1. the gas-phase dissociative electron attachment e⁻ + CrO2(OH)(OtBu) → CrO(OH)(OtBu) + O⁻: ωB97M-V//ωB97X-D3(BJ) (remark: not checked against measurements; the double hybrid and the other functionals disagree) thermochemical reaction threshold ΔE(0 K) 2.46 eV
2. unpassivated InP(110) surface, reaction Ti(NMe2)4 → Ti(NMe2)3* + NMe2* (dissociative adsorption), 1.47 nm² slab cell: rev-vdW-DF2//r²SCAN+rVV10 (remark: not checked against measurements) adsorption energy before reaction (negative if bound) -1.21 eV, reaction energy with the separated reactants as the zero of energy, to the product -0.81 eV, energy of reaction from isolated reactants to product, at the best site identified -0.80 eV